formula & symmetry & case & method & remark & result \\
\hline
TaAuAg & P4/nmm & (110) surface, 6.0 Å film & r²SCAN & - & D(E) averaged from about 0.2 eV below to about 0.2 eV above E_F 0.484 states/eV per atom \\
ZrRuCoGa intermetallic & F4̄3m, cubic & (110)-oriented surface, 10.8 Å film & HSE & doubtful: it includes the strain energy of another functional's geometry & γ_surf 2.45 J/m2 \\
orthorhombic LuFeO₃ (001) & - & 10.1 Å film & r²SCAN & - & VBM depth below vacuum 4.43 eV \\
iridium gallium germanide IrGaGe₂ & Cmcm, orthorhombic & (110)-oriented surface, 10.7 Å film & HSEsol & doubtful: it includes the strain energy of another functional's geometry & γ_surf 1.45 J/m2 \\